Calculated properties

Ti4VSi3 (I4/mcm) | r²SCAN | average Ti Bader charge: 1.14 e | average V Bader charge: 0.60 e | average Si Bader charge: -1.72 e
C13H11FeNO (P-1, no. 2) | r²SCAN+rVV10 | average N Bader charge: -1.29 e | average H Bader charge: 0.10 e | average Fe Bader charge: 0.84 e | average C Bader charge: 0.05 e | average O Bader charge: -1.21 e
Fe2Rh6Pt (C2/m, no. 12) | r²SCAN | average Fe Bader charge: 0.78 e | average Rh Bader charge: -0.17 e | average Pt Bader charge: -0.54 e
Rb4Ce3HfSe8 (R-3m, no. 166) | r²SCAN+rVV10 | average Rb Bader charge: 0.78 e | average Ce Bader charge: 1.76 e | average Hf Bader charge: 2.03 e | average Se Bader charge: -1.30 e
LaPt2Sn2 (P21/m) | r²SCAN | average La Bader charge: 1.65 e | average Pt Bader charge: -1.32 e | average Sn Bader charge: 0.50 e
Ta3Ge (I-4, no. 82) | r²SCAN | average Ta Bader charge: 0.50 e | average Ge Bader charge: -1.51 e
Sr2CoScPO3 (P4/nmm, no. 129) | r²SCAN | average Sr Bader charge: 1.55 e | average Co Bader charge: 0.15 e | average Sc Bader charge: 1.99 e | average P Bader charge: -0.88 e | average O Bader charge: -1.45 e
RbNaTaBr6 (P-31c) | r²SCAN+rVV10 | average Rb Bader charge: 0.86 e | average Na Bader charge: 0.87 e | average Ta Bader charge: 2.09 e | average Br Bader charge: -0.64 e
Tl3AtBr2 (Immm, no. 71) | r²SCAN+rVV10 | average Tl Bader charge: 0.62 e | average At Bader charge: -0.50 e | average Br Bader charge: -0.68 e
Sc4Ti2Si3N3 (C2/c) | r²SCAN | average Sc Bader charge: 1.61 e | average Ti Bader charge: 1.52 e | average Si Bader charge: -1.23 e | average N Bader charge: -1.94 e
Sc2Pt4InGe (Amm2, no. 38) | r²SCAN | average Sc Bader charge: 1.71 e | average Pt Bader charge: -1.08 e | average In Bader charge: 0.53 e | average Ge Bader charge: 0.38 e
K3Bi2V3O12 (C2/c) | r²SCAN | average K Bader charge: 0.88 e | average Bi Bader charge: 2.07 e | average V Bader charge: 2.25 e | average O Bader charge: -1.12 e